First-principles data

Crystal & Functional & Remark & Reaction energy with each species adsorbed separately [eV] \\
\hline
the reaction cyclo[C(C(C)(CH3))CHCHC(CH2)CHCH]* → cyclo[C(C(C)(CH3))CHCHC(CH)CHCH]* + H* on Ru(10-11) & RPBE//rev-vdW-DF2 & not checked against measurements & 0.01 \\